First-principles data

Sr₂FeO₄ in I4/mmm by r²SCAN+U → Δa/a (%) per 1% ΔV/V 0.36, percent expansion of the c axis for 1% volume expansion 0.29
Cd2GeSiAs4 in I-4 by r²SCAN+rVV10 → Δa/a (%) per 1% ΔV/V 0.30, percent expansion of the c axis for 1% volume expansion 0.39
SrLa₃MgAlO₈ in Amm2 by r²SCAN → Δa/a (%) per 1% ΔV/V 0.33, relative change in lattice constant b (%) for a volume expansion of 1% 0.36, percent expansion of the c axis for 1% volume expansion 0.31
V₅Ge₃B in P6₃/mcm by r²SCAN → Δa/a (%) per 1% ΔV/V 0.37, percent expansion of the c axis for 1% volume expansion 0.27